Simulation summary

Within HSE06 on r2SCAN+rVV10 geometries, a t-ZrO2 (110) slab in vacuum (P42/nmc, 6 cation layers) (indexed on a 3.6 × 3.6 × 5.2 Å cell, with 3 H2O taken up on each face per 26 Å² cell) (remark: not checked against measurements; some molecules are loosely bound and turn easily; sensitive to the arrangement of H) is found to have a magnitude of the difference between its faces' vacuum levels of 0.00 eV and a change in ionisation energy from the bare film (from the bulk band edge, mean of both faces) of -1.92 eV.

a t-HfO2 (100) slab in vacuum (P42/nmc, 8 cation layers) (indexed on a 3.6 × 3.6 × 5.2 Å cell, with 5 H2O taken up on each face per 37 Å² cell) was studied in PBEsol on r2SCAN+rVV10 geometries (remark: not checked against measurements; it may have no barrier to the lower form; some molecules are loosely bound and turn easily; sensitive to the arrangement of H; only metastable), where its magnitude of the difference between its faces' vacuum levels equals 0.00 eV.

a freestanding Hf0.5Zr0.5O2 membrane with (100) faces and 6 cation layers, derived from the centrosymmetric Pbcn polymorph (indexed on a 4.9 × 5.7 × 5.2 Å cell, Hf and Zr in alternate planes, with 2 H2O taken up on each face per 30 Å² cell) was studied in HSE06 on r2SCAN+rVV10 geometries (remark: not checked against measurements; sensitive to the arrangement of H), where its magnitude of the difference between its faces' vacuum levels equals 0.00 eV and its change in ionisation energy from the bare film (from the bulk band edge, mean of both faces) equals -0.39 eV.